Computed values

La5Ni2Cu5 in C2/m, no. 12, (10-2) surface plane, no spin by DFT-r2SCAN => vacuum work function 2.91 eV